Calculated properties

A Hf atom (in C8H21HfN2O; bonded to 2 N and O, and to 2 O of the surface) of the adsorbed product of the step O-Hf(NEt2)3* + H2O → O-Hf(NEt2)2(OH)* + HNEt2 (earlier: Hf(NEt2)4 binds at O-H and loses NEt2 as HNEt2) on hydroxylated monoclinic HfO₂(1̄11) surface (2.3 terminal OH/nm², 2.3 bridging OH/nm²) (coverage 0.76 per nm²) was studied in HSE06 ΔSCF on r²SCAN+rVV10 geometries (remark: not checked against measurements; the product may have lower forms; less sure for a transition metal in a compound), where its core-level Hf 4f7/2 binding-energy shift (relative to Hf bonded to 4 N in gaseous Hf(NEt2)4) equals 0.84 eV.